HSE06 on r²SCAN geometries predicts that an O atom (bonded to 3 Ga and 1 Zn; to 2 Ga and 1 Zn without the defect; 2.84 Å from the defect) at interstitial H (charge -1; as H on metal; nearest metals Ga at 1.5 Å, Zn at 2.0 Å, Ga at 3.0 Å, Ga at 3.3 Å and Ga at 3.3 Å) in amorphous Ga-Zn oxide (Ga:Zn = 5:1) (remark: such values missed their lab check; a learned potential made the glass; usually not the lowest form at this charge; includes a lasting rearrangement of the glass) has a ¹⁷O quadrupolar coupling constant C_Q of 3.61 MHz. HSE06 on r²SCAN geometries predicts that an O atom (bonded to 1 In, 1 Ga and 1 Zn; 3.83 Å from the defect) at an O vacancy holding one H (charge +1; as H on metal; the missing O was bonded to 1 In, 1 Ga and 2 Zn; nearest metals Zn at 1.9 Å, Zn at 2.0 Å, Ga at 2.4 Å, In at 2.4 Å and Zn at 2.9 Å) in a-In–Ga–Zn–O with cation ratio In:Ga:Zn = 1:3:6 (remark: such values missed their lab check; a learned potential made the glass) has a ¹⁷O quadrupolar coupling constant C_Q of 5.55 MHz. DFT-r2SCAN predicts that an O atom (bonded to 2 Ga and 2 Zn at 1.92 to 2.09 Å) in amorphous Ga-Zn oxide (Ga:Zn = 2:1) (defect-free, quenched sample 5) (remark: such values missed their lab check; a learned potential made the glass) has a ¹⁷O quadrupolar coupling constant C_Q of -2.52 MHz and an EFG asymmetry parameter η of 0.33. DFT-r2SCAN predicts that an O atom (bonded to 3 In and 1 Ga at 1.93 to 2.27 Å) in amorphous oxide of In and Ga in the atomic ratio 3:1 (defect-free, quenched sample 8) (remark: such values missed their lab check; a learned potential made the glass) has a ¹⁷O quadrupolar coupling constant C_Q of 1.59 MHz and an EFG asymmetry parameter η of 0.72.